Computed values

With r2SCAN+SOC, we obtain for Zr3Ti3Ge2Si (space group P31m) a mean density of states in a window of roughly ±0.4 eV centred on EF of 0.651 states/eV per atom.
With HSE06, we obtain for the Y-Pd-In compound Y5Pd4In (space group P4/mmm, tetragonal) a mean density of states in a window of roughly ±0.4 eV centred on EF of 0.509 states/eV per atom.
With BEEF-vdW, we obtain for the silver copper tin selenide AgCu2SnSe4 (space group I-42m, tetragonal) a mean density of states in a window of roughly ±0.4 eV centred on EF of 0.533 states/eV per atom.
With WC, we obtain for Lu_Pt in A15 Nb3Pt (1/8 substitution) a mean density of states in a window of roughly ±0.4 eV centred on EF of 1.052 states/eV per atom.
Calculations on the Nb-Ta compound NbTa8 (space group I4/mmm, tetragonal) with HSE06 yield a mean density of states in a window of roughly ±0.4 eV centred on EF of 1.116 states/eV per atom.
Calculations on neutral As_Bi in Bi2AsSe (space group R-3m, rhombohedral) (28-site supercell) with LDA yield a mean density of states in a window of roughly ±0.4 eV centred on EF of 0.492 states/eV per atom.
Calculations on neutral Vac_Pd in Sr-Pd-Ag compound Sr2PdAg (space group P2_1/m, monoclinic) (32-site supercell) with HSE03 yield a mean density of states in a window of roughly ±0.4 eV centred on EF of 0.454 states/eV per atom.
With r2SCAN, we obtain for the Ni-Ga-Bi compound Ni5GaBi (space group P4/mmm, tetragonal) a mean density of states in a window of roughly ±0.4 eV centred on EF of 0.675 states/eV per atom.
Calculations on the Co-Ni-Ag compound Co4NiAg3 (space group Cmmm, orthorhombic) with PBEsol yield a mean density of states in a window of roughly ±0.4 eV centred on EF of 1.277 states/eV per atom, a spin polarisation of the electronic states near the Fermi level of -75.01 %, a highest spin moment of any atom of 1.713 μB, a magnetocrystalline anisotropy energy (MAE, easy axis positive) of -0.056 meV/atom, a Ku of -0.697 MJ/m³ and an orbital contribution to the magnetic moment of the most magnetic element of 0.110 μB.
Calculations on the Li-Ni-In compound Li2NiIn (space group F-43m, cubic) with PBEsol yield a mean density of states in a window of roughly ±0.4 eV centred on EF of 0.454 states/eV per atom.
With r2SCAN, we obtain for the Ti-Au-Zn compound TiAu3Zn2 (space group P4/mmm, tetragonal) a mean density of states in a window of roughly ±0.4 eV centred on EF of 0.418 states/eV per atom, a spin polarisation of the electronic states near the Fermi level of 14.04 % and a highest spin moment of any atom of 0.832 μB.
With HSE06, we obtain for the Zr-Pd-Zn compound ZrPd4Zn5 (space group P4/mmm, tetragonal) a mean density of states in a window of roughly ±0.4 eV centred on EF of 0.334 states/eV per atom.
With HSEsol, we obtain for neutral Vac_Y in Y-Cu-Ga compound YCu4Ga (space group Cmmm, orthorhombic) (36-site supercell) a mean density of states in a window of roughly ±0.4 eV centred on EF of 0.375 states/eV per atom.
With optB88-vdW, we obtain for Ga_In in Ca-Zn-In compound Ca2Zn3In (space group Cm, monoclinic) (1/4 substitution) a mean density of states in a window of roughly ±0.4 eV centred on EF of 0.480 states/eV per atom.
Calculations on neutral H_i in lanthanum rhodium aluminum germanide La2RhAl4Ge2 (space group C2/m, monoclinic) (36-site supercell) with HSE06 yield a mean density of states in a window of roughly ±0.4 eV centred on EF of 0.304 states/eV per atom.
With r2SCAN+D3(BJ)-ATM, we obtain for Lu substituting for Nb (site 2 of 2) in NbSe2 (space group P63/mmc) (1 in 12) a mean density of states in a window of roughly ±0.4 eV centred on EF of 0.569 states/eV per atom.
With HSE06, we obtain for S substituting for P (site 2 of 2) in Ta5As2P3 (space group P-6m2) (1 in 9) a mean density of states in a window of roughly ±0.4 eV centred on EF of 0.142 states/eV per atom.
Calculations on Ba2Pd4As2BiSb (space group Cmcm, orthorhombic) with LAK yield a mean density of states in a window of roughly ±0.4 eV centred on EF of 0.398 states/eV per atom.
With PBEsol+SOC, we obtain for a neutral Fe vacancy in FeAl5 (space group I4/mcm) (24-atom cell) a mean density of states in a window of roughly ±0.4 eV centred on EF of 0.503 states/eV per atom.
With PBEsol, we obtain for neutral Vac_La (next to 6 Te) in La4PoTe3 (space group Pm-3m, cubic) (32-site supercell) a mean density of states in a window of roughly ±0.4 eV centred on EF of 0.660 states/eV per atom.
Calculations on neutral Pd_Y in YPdBC (space group P4/nmm, tetragonal) (32-site supercell) with r2SCAN yield a mean density of states in a window of roughly ±0.4 eV centred on EF of 0.217 states/eV per atom.
With HSE06, we obtain for neutral Vac_Ir in iridium aluminum oxide IrAlO4 (space group I4_1md, tetragonal) (48-site supercell) a mean density of states in a window of roughly ±0.4 eV centred on EF of 0.234 states/eV per atom.
Calculations on the Nb-Co-Cu compound Nb3Co2Cu (space group P4/mmm, tetragonal) with BEEF-vdW yield a mean density of states in a window of roughly ±0.4 eV centred on EF of 1.052 states/eV per atom.
Calculations on Co_Ni (site 1 of 4) in Mn-Fe-Ni compound Mn2Fe5Ni7 (space group P4/mmm, tetragonal) (7.14% Co doping) with r2SCAN (remark: doubtful: it relaxed to a cell whose proportions differ from the given one's by over 8%) yield a mean density of states in a window of roughly ±0.4 eV centred on EF of 0.664 states/eV per atom, a spin polarisation of the electronic states near the Fermi level of -57.64 %, a net spin magnetic moment per cell of 55.65 μB and a highest spin moment of any atom of 3.693 μB.
With r2SCAN+rVV10, we obtain for neutral Vac_S in TiPtSTe3 (space group P3m1, trigonal) (24-site supercell) a mean density of states in a window of roughly ±0.4 eV centred on EF of 0.330 states/eV per atom, a spin polarisation of the electronic states near the Fermi level of 35.01 %, a net spin magnetic moment per cell of 2.355 μB and a highest spin moment of any atom of 0.717 μB.
Calculations on Y2PdAs2 (space group P63mc) with PBEsol yield a mean density of states in a window of roughly ±0.4 eV centred on EF of 0.231 states/eV per atom.
Calculations on neutral B_i in Ti6NO2 (space group P-31m, trigonal) (27-site supercell) with r2SCAN yield a mean density of states in a window of roughly ±0.4 eV centred on EF of 0.514 states/eV per atom.
With LDA, we obtain for neutral Hf_Ta in Hf2TaS5Te (space group P3m1, trigonal) (36-site supercell) (remark: doubtful) a mean density of states in a window of roughly ±0.4 eV centred on EF of 0.331 states/eV per atom.
With PBEsol, we obtain for Rh3Ni4 (space group I4/mmm) a mean density of states in a window of roughly ±0.4 eV centred on EF of 1.628 states/eV per atom, a spin polarisation of the electronic states near the Fermi level of -21.98 % and a highest spin moment of any atom of 0.675 μB.
Calculations on P_C (site 2 of 4) in titanium tantalum niobium carbide Ti4Ta3NbC8 (space group C2/m, monoclinic) (6.25% P doping) with SCAN+rVV10 yield a mean density of states in a window of roughly ±0.4 eV centred on EF of 0.310 states/eV per atom.
With LDA, we obtain for As_S (site 7 of 7) in Ta2W2S7Se (space group Cm, monoclinic) (1/21 substitution) a mean density of states in a window of roughly ±0.4 eV centred on EF of 0.365 states/eV per atom.
Calculations on Sc6SiAs2Se3 (space group C2/m, monoclinic) with r2SCAN yield a mean density of states in a window of roughly ±0.4 eV centred on EF of 0.333 states/eV per atom.